DFT (LDA) gives Zn3SeTe2 [I-4m2] a ΘD (elastic) of 234.2 K. DFT (PBEsol) gives LaInSe2 [R3m, rhombohedral] a ΘD (elastic) of 169.9 K.